Si(100)-(2×1), with one OH and one H on each dimer, and every OH on the same side of the row, reaction O-H* + SiH3(NiPr2) → O-SiH3* + HNiPr2 (first ligand exchange), 1.18 nm² cell by transition-state theory on r²SCAN+rVV10 (remark: this method missed its lab check on barriers) -> log10 of the rate constant of crossing the barrier in s⁻¹ (from the adsorbed state, 100 °C) 6.5, log10 of the rate constant of crossing the barrier in s⁻¹ (from the adsorbed state, 200 °C) 7.7, log10 of the rate constant of crossing the barrier in s⁻¹ (from the adsorbed state, 300 °C) 8.4, log10 of the rate constant of crossing the barrier in s⁻¹ (from the adsorbed state, 400 °C) 9.0
F-terminated α-cristobalite SiO$_2$(101) (4.9 F nm⁻²), etch step (*O)3SiF + Cl(g) → (*O)2SiClF + *O• (Cl• breaking the Si-O back bond, from the Si side), 1.63 nm² cell by transition-state theory on HSE06-D3(BJ)//r²SCAN+rVV10 with a ωB97M-V cluster correction (remark: r2SCAN+rVV10 missed its lab check on barriers; a lower path may exist; semilocal DFT tends to lower or remove radicals' barriers) -> log10 of the rate constant of crossing the barrier in s⁻¹ (from the adsorbed state, 25 °C) -15.8
H-covered Ge(001)-2×1, with its top layer of Si, reaction H* + H* → H2(g) (recombinative desorption) at the two atoms of one dimer (Si-H and Si-H), 2.56 nm² cell by transition-state theory on RPBE//r²SCAN+rVV10 (remark: r2SCAN+rVV10 missed its lab check on barriers) -> log10 of the rate constant of crossing the barrier in s⁻¹ (300 °C) -7.4, log10 of the rate constant of crossing the barrier in s⁻¹ (400 °C) -4.3, log10 of the rate constant of crossing the barrier in s⁻¹ (500 °C) -2.0